Task: estimate the r²SCAN on r²SCAN+rVV10 geometries result for a free-standing (101) film of 6 cation layers cut from tetragonal (P42/nmc) ZrO2 (indexed on a 3.6 × 3.6 × 5.2 Å cell, bare, doped with 2 Nd for Zr and 1 O vacancy per 45 Å² cell, dopants in the outermost cation layer) (remark: the same calculation in r2SCAN+rVV10 missed its lab check; the doped film is only metastable with the dopants in the middle; includes a rearrangement of a face with the dopants in the middle).
Answer: segregation energy from the film's middle (negative if favorable) -0.834 eV per Nd